DFT results

Within GGA-PBEsol, a neutral vacancy on the vanadium sublattice in monoclinic CoV2O6 (space group C2/m) (supercell size: 27 atoms) is found to have a total magnetic moment per cell of 10 μ_B and a largest local magnetic moment (spin contribution) of 2.424 μ_B.

Within GGA-PBEsol, a neutral vacancy on the B sublattice in cristobalite-type BAsO4 (supercell size: 30 atoms) is found to have a total magnetic moment per cell of 1 μ_B and a largest local magnetic moment (spin contribution) of 0.391 μ_B.

Within HSE, a neutral vacancy on the As sublattice (site 1 of 2) in monoclinic ordered AlAs0.5Sb0.5 (space group Cm) (supercell size: 32 atoms) (remark: doubtful) is found to have a total magnetic moment per cell of 0.000 μ_B and a largest local magnetic moment (spin contribution) of 0.000 μ_B.

A F-for-O substitution in rutile-type SiO2 ((001)-oriented, in-plane biaxial strain of -3.6%, 1 of 16 sites doped) was studied in PBE+rVV10L (remark: doubtful), where its total magnetic moment per cell equals 0.001 μ_B and its largest local magnetic moment (spin contribution) equals 0.000 μ_B.

A neutral Pb vacancy in MgPbO2 (space group P4/nmm) (32-atom cell) was studied in GGA-PBEsol (remark: doubtful: the moment doesn't fit the electron count, so bands are partly filled on this k-mesh), where its total magnetic moment per cell equals 1.037 μ_B and its largest local magnetic moment (spin contribution) equals 0.080 μ_B.

Within PW91, a Br-for-Te substitution (6-fold site) in a sheet of Sb2Te3 (with 8.33% bromine) (remark: doubtful: the moment doesn't fit the electron count, so bands are partly filled on this k-mesh) is found to have a total magnetic moment per cell of 0.519 μ_B and a largest local magnetic moment (spin contribution) of 0.021 μ_B.

Within PBE+D3(BJ), a neutral interstitial C atom in tsumoite (BiTe) (supercell size: 36 atoms) (remark: doubtful) is found to have a total magnetic moment per cell of 0.009 μ_B and a largest local magnetic moment (spin contribution) of 0.002 μ_B.

Within GGA-PBE, S substituting for N (site 3 of 4) in Ge3N4 (space group P31c) (1 in 16) is found to have a total magnetic moment per cell of 1 μ_B and a largest local magnetic moment (spin contribution) of 0.518 μ_B.

A Ni-for-Li substitution in monoclinic Li2CoTiO4 (space group C2/m) (with 25% nickel) was studied in r²SCAN, where its total magnetic moment per cell equals 7 μ_B and its largest local magnetic moment (spin contribution) equals 2.363 μ_B.

Bi substituting for Sn in SnSi3C4 (space group P3m1) (1 in 4) was studied in PBE+D3 (remark: doubtful), where its total magnetic moment per cell equals 0.422 μ_B and its largest local magnetic moment (spin contribution) equals 0.066 μ_B.

Within GGA-PBEsol, a neutral vacancy on the Mg sublattice (site 3 of 3) in trigonal ordered Mg0.375Zn0.625O (space group P3m1) (supercell size: 48 atoms) (remark: doubtful: the moment doesn't fit the electron count, so bands are partly filled on this k-mesh) is found to have a total magnetic moment per cell of 1.838 μ_B and a largest local magnetic moment (spin contribution) of 0.310 μ_B.

A Te-for-Cl substitution in hexagonal LiCl (space group P63mc) (substitution level 1/24) was studied in GGA-PBE, where its total magnetic moment per cell equals 1 μ_B and its largest local magnetic moment (spin contribution) equals 0.338 μ_B.

Within GGA-PBE, a Cu-for-Zn substitution (site 3 of 3) in rhombohedral MgZn5O6 (space group R3) (substitution level 1/10) is found to have a total magnetic moment per cell of 0.998 μ_B and a largest local magnetic moment (spin contribution) of 0.578 μ_B.

Within GGA-PBE, a neutral vacancy on the Y sublattice (site 1 of 2) in rhombohedral Sc2Y2AlN5 (space group R3m) (supercell size: 30 atoms) (remark: doubtful: the moment doesn't fit the electron count, so bands are partly filled on this k-mesh) is found to have a total magnetic moment per cell of 1.659 μ_B and a largest local magnetic moment (spin contribution) of 0.173 μ_B.

Within LDA, a C-for-N substitution (site 4 of 6) in trigonal InAl5N6 (space group P3m1) (with 5.56% carbon) (remark: doubtful: the moment doesn't fit the electron count, so bands are partly filled on this k-mesh) is found to have a total magnetic moment per cell of 0.749 μ_B and a largest local magnetic moment (spin contribution) of 0.191 μ_B.

Within r²SCAN, a La-for-Ba substitution in cubic ordered Ba0.5Sr0.5Hf0.5Ti0.5O3 (space group F-43m) (substitution level 1/4) (remark: doubtful) is found to have a total magnetic moment per cell of 0.234 μ_B and a largest local magnetic moment (spin contribution) of 0.036 μ_B.

Within LDA, a Fe-for-Si substitution in monoclinic SiSe2 (space group C2/c) (substitution level 1/12) is found to have a total magnetic moment per cell of 4 μ_B and a largest local magnetic moment (spin contribution) of 3.086 μ_B.

Within GGA-PBE, a neutral N vacancy in NbN (space group I41md) (36-atom cell) (remark: doubtful) is found to have a total magnetic moment per cell of 0.113 μ_B and a largest local magnetic moment (spin contribution) of 0.009 μ_B.

Within PBEsol+U, a Mn-for-Ag substitution in delafossite AgRhO2 (with 14.3% manganese) (remark: doubtful: the moment doesn't fit the electron count, so bands are partly filled on this k-mesh) is found to have a total magnetic moment per cell of 4.444 μ_B and a largest local magnetic moment (spin contribution) of 4.455 μ_B.

A neutral vacancy on the Zn sublattice (site 1 of 4) in monoclinic ordered Cd0.2Zn0.8S0.8Se0.2 (space group Cm) (supercell size: 30 atoms) was studied in LDA (remark: doubtful), where its total magnetic moment per cell equals 0.209 μ_B and its largest local magnetic moment (spin contribution) equals 0.039 μ_B.

A neutral interstitial H atom in cubic AlN (space group F-43m) (supercell size: 54 atoms) was studied in GGA-PBE (remark: doubtful), where its total magnetic moment per cell equals 0.333 μ_B and its largest local magnetic moment (spin contribution) equals 0.001 μ_B.

Within rVV10, a neutral Se vacancy (site 2 of 2) in Hg6SSe2Te3 (space group P3m1) (36-atom cell) (remark: doubtful) is found to have a total magnetic moment per cell of 0.222 μ_B and a largest local magnetic moment (spin contribution) of 0.037 μ_B.

Within GGA-PBE, a Ru-for-Co substitution in cubic MoCoSi (space group F-43m) (with 25% ruthenium) is found to have a total magnetic moment per cell of 0.001 μ_B and a largest local magnetic moment (spin contribution) of 0.000 μ_B.

A neutral vacancy on the Li sublattice (site 1 of 2) in trigonal Li3FeF6 (space group P-31m) (supercell size: 30 atoms) was studied in vdW-DF-C09, where its total magnetic moment per cell equals 14 μ_B and its largest local magnetic moment (spin contribution) equals 3.868 μ_B.